According to r2SCAN+D3(BJ)-ATM, Ta-site Bi (Bi_Ta) in TiTaMoRu (#216) (1/8 substitution) has a density of electronic states g(E) within roughly 0.4 eV on either side of the Fermi level of 0.714 states/eV per atom.
According to DFT-r2SCAN, a neutral Hg-on-Se antisite defect (Hg_Se) (site 2 of 3) in Hg2Zn3Se5 (#8) (30-atom host supercell, chemical potentials taken from the elemental phases) has a defect formation enthalpy ΔH_f of 2.35 eV.